DFT results

V2CrTe6 (space group C2/m) by MS-B86bl → density of states within about 0.2 eV of the Fermi level 0.492 states/eV per atom, spin polarisation near the Fermi level 47.91 %, largest spin moment on one atom 2.959 μB
SnPt2S3Se3 (space group P3m1), -1.6% (0001) biaxial strain by HSE06+D3 → mean electron mass 0.48 electron masses